4H-silicon carbide (P63mc, no. 186), C-site P complexed with Si-site Mg (P_C–Mg_Si), 4H polytype, charge +2, spin 3/2, on the quasi-cubic site of C and the quasi-cubic site of Si, about C3v symmetry, nucleus: P with 3 Si at 2.17 Å and 1 Mg at 2.39 Å, part of the defect, 3.18 Å from the atom with the most spin; PBEsol on HSE06 geometries; spin density integrated over the atom's Voronoi cell 0.199 electrons